[LAK on r2SCAN geometries] amorphous In2O3, O atom (bonded to 4 In; to 3 In without the defect; 3.97 Å from the defect) at interstitial H (charge -1; as a hydroxyl; nearest metals In at 2.4 Å, In at 2.5 Å, In at 2.7 Å, In at 2.9 Å and In at 2.9 Å) (remark: such values missed their lab check; a learned potential made the glass; it may ionize in a larger cell; metals trap two of the electrons, and in HSE06 such forms are almost never as stable as charge +1; includes a lasting rearrangement of the glass): NQCC C_Q for ¹⁷O = 3.10 MHz
[r2SCAN+rVV10] adsorbate-free Ni(111), etch step CCl4(g) → CCl3 (on 3 Ni) + Cl (on 3 Ni), where the CCl3 is held only through its Cl, with no bond from its C to the surface (CCl4 breaking its C-Cl bond), 0.83 nm² slab cell (remark: not checked against measurements; no saddle was found): transition-state energy relative to the initial state of the path = 0.00 eV
[r²SCAN] oxygen at the (001) twist boundary (Σ5) of fcc rhodium, areal solute density 1.38 atoms/nm² (remark: this method missed its lab check): min. E_seg, E(most stable segregation site) − E(most stable site in bulk Rh) = -1.34 eV
[B3LYP-D4/C-PCM] third transition state for cleavage of the Si–N bond in the SiCN cluster model Si(CH3)(NH2)2-NHSiH3 by H2PO4⁻ in aqueous solution, 3 further explicit waters, etchant at 1 mol/L, associative path; at this point: Si-N breaks: Si–N distance to the leaving group = 2.631 Å, absolute value of the imaginary frequency = 88 cm^-1